Calculated properties

Task: estimate the HSE result for a (11-20)-oriented wurtzite magnesia surface (13.2 Å film).
Answer: ionization potential 6.74 eV
When MgO (Fm-3m) is measured, the ionisation energy is 6.7 eV (MIES).

Task: estimate the optB86b-vdW+U result for the (001) surface of ZnSnO3 in C2/m (12.0 Å film).
Answer: ionization potential 7.93 eV